Simulation summary

PBE+rVV10L predicts that Sn2SiGe3 [Imm2] (remark: doubtful: it includes the strain energy of another functional's geometry) has a formation energy from the elements of 0.08 eV per atom.
SevenNet-l3i5 (machine-learned potential) gives monoclinic ordered GeSe0.5Te0.5 [No. 11] (remark: doubtful: it includes the strain energy of another functional's geometry) a formation energy from the elements of -0.13 eV per atom.
DFT (PBEsol) predicts that orthorhombic MoCr2Ge6 [No. 21] (remark: doubtful: it includes the strain energy of another functional's geometry) has a formation energy from the elements of -0.05 eV per atom.
r2SCAN meta-GGA gives monoclinic ordered AlSb0.4As0.6 [No. 8] (remark: doubtful: it includes the strain energy of another functional's geometry) a formation energy from the elements of -0.45 eV per atom.
DFT (PBE) predicts that tetragonal Cs4NaLiSb2Cl12 [No. 139] (remark: doubtful: it includes the strain energy of another functional's geometry) has a formation energy from the elements of -1.56 eV per atom.
PET-OMAD-S+D3(BJ) (machine-learned potential) gives Cd3ZnTe3Se [Amm2] a formation energy from the elements of -0.33 eV per atom.
DFT-LDA gives an atomically thin sheet of monoclinic BiSb3SeTe5 [No. 8] (1 layer) (remark: doubtful: it includes the strain energy of another functional's geometry) a formation energy from the elements of -0.09 eV per atom.
r2SCAN meta-GGA predicts that orthorhombic In2NAs [No. 31] (remark: doubtful: it includes the strain energy of another functional's geometry) has a formation energy from the elements of -0.07 eV per atom.
SevenNet-l3i5 (machine-learned potential) predicts that chalcopyrite CaGeN2 has a formation energy from the elements of -0.67 eV per atom.
DFT (PBEsol) predicts that Pd3B [Pnma] has a formation energy from the elements of -0.29 eV per atom.
r2SCAN meta-GGA gives orthorhombic K4Ag2NbVS8 [No. 22] a formation energy from the elements of -1.16 eV per atom.
PET-OMat-S (machine-learned potential) gives pyrite-type OsSe2 a formation energy from the elements of -0.17 eV per atom. In the lab, it shows a formation enthalpy of -120.1 kJ/mol (298.15 K).
DFT (PBEsol) gives Fe2PtPd [Pmmm] a formation energy from the elements of -0.14 eV per atom.
DFT (PBEsol) predicts that hexagonal ordered Zr0.25Ti0.75 [No. 194] has a formation energy from the elements of 0.02 eV per atom.
r2SCAN+rVV10 gives monoclinic TaNbW2SeS7 [No. 6] (remark: doubtful: it includes the strain energy of another functional's geometry) a formation energy from the elements of -1.05 eV per atom.
PET-OMat-S (machine-learned potential) gives monoclinic RbAgHfTe3 [No. 11] a formation energy from the elements of -0.78 eV per atom.